Compound & Space group & System & Functional & Ionization potential (IP) [eV] \\
\hline
AlGa2As3 & P3m1, #156 & (11-20) surface plane, slab thickness = 10.2 Å & HSE06@PBE & 5.46 \\